First-principles data

Crystal & Symmetry & Case & Theory & Remark & Hole mass (harmonic mean over directions) [m_e] \\
\hline
ordered MgS0.25Se0.75 & Amm2 & biaxially strained by +1.2% in the (001) plane & vdW-DF-cx & - & 0.633 \\
selenium monosulfide & P1 & at a pressure of 1.5 GPa & MGGAC & doubtful & 0.590 \\